First-principles data

At the GGA-PBE level, the (11-20) surface of wurtzite CdS (P63mc) (8.4 Å film) shows an electron affinity χ of 4.3 eV. In experiments on CdS (P63mc), the electron affinity is 4.5 eV (n-type).

According to rVV10, an atomically thin sheet of Ga2TeSe (No. 160) (1 layer) (remark: doubtful) has an electron affinity χ of 4.2 eV.

At the GGA-PBEsol level, a (100)-oriented surface of GaCu2BS4 (No. 82) (5.1 Å film) shows an electron affinity χ of 4.7 eV.

At the HSEsol level, a (111)-oriented surface of cesium tin(IV) chloride (No. 225) (5.8 Å film) shows an electron affinity χ of 3.5 eV.

At the r²SCAN level, an atomically thin sheet of MoWSe4 (No. 12) (2 layers) shows an electron affinity χ of 3.9 eV.

At the HSE06@PBE level, a (001)-oriented surface of GeSi3 (No. 12) (6.7 Å film, hydrogen-capped) shows an electron affinity χ of 3.2 eV.

According to r2SCAN+rVV10, an atomically thin sheet of Bi4S3Se3 has an electron affinity χ of 4.3 eV.

According to PBE+D3, the (110) surface of beta-HgS (F-43m) (18.7 Å film) has an electron affinity χ of 5.2 eV.

At the HSE06@PBE level, a (110)-oriented surface of ZnCdMg2O4 (No. 99) (8.9 Å film) shows an electron affinity χ of 3.6 eV.

At the GGA-PBEsol level, a (010)-oriented surface of tantala (No. 59) (13.0 Å film) shows an electron affinity χ of 4.7 eV. As measured, Ta2O5 (phase not stated) has an electron affinity of 3.3 eV.

According to AM05, the (10-10) surface of 4H-SiC (P63mc) (5.4 Å film, hydrogen-capped) has an electron affinity χ of 1.9 eV.

At the HSE06@PBE level, a (110)-oriented surface of calcium sulfate (No. 216) (9.1 Å film) shows an electron affinity χ of 2.2 eV.